Computed values

V5OsSi2 (P-4m2, tetragonal) was studied in GGA-PBEsol, where its ΔHf equals -0.62 eV per atom.

Within AM05, α-WB (I41/amd) (remark: doubtful: it includes the strain energy of another functional's geometry) is found to have a ΔHf of -0.45 eV per atom. When it is measured, the formation enthalpy is -63 kJ/mol (α, tetragonal Bg α-MoB-type, 298 K).

Within GGA-PBEsol, SrPt4O8 (R-3m, rhombohedral) (remark: doubtful: the cells may be in different spin or electronic states, so their differences needn't come from the stated change) is found to have a ΔHf of -0.81 eV per atom.

Pt3SSe2Te3 (P3m1, trigonal) was studied in BEEF-vdW, where its ΔHf equals -0.31 eV per atom.

Within MACE-MPA-0 (machine-learned potential), InGa6P5As2 (R3m, rhombohedral) is found to have a ΔHf of -0.36 eV per atom.

ZrSiO4 (I41/amd) was studied in GGA-PBEsol, where its ΔHf equals -3.26 eV per atom. In experiments on it, the formation enthalpy is -2023.8 kJ/mol (zircon, 298 K).

Co2Cu7 (P-31m) was studied in r²SCAN, where its ΔHf equals 0.08 eV per atom.

Within GGA-PBEsol, Hg2ZnSe2Te (I-4m2, tetragonal) is found to have a ΔHf of -0.30 eV per atom.

Co5Pd2Ni (R3m, rhombohedral) was studied in GGA-PBEsol, where its ΔHf equals 0.09 eV per atom.

Within rev-vdW-DF2, Sb2AsO2 (C2/m, monoclinic) is found to have a ΔHf of -0.84 eV per atom.

Within GGA-PBEsol, Re2AlGaSi2 (I-4m2, tetragonal) is found to have a ΔHf of -0.46 eV per atom.

Ag2CoSnS4 (I-4, tetragonal) was studied in PET-OMat-S (machine-learned potential), where its ΔHf equals -0.25 eV per atom.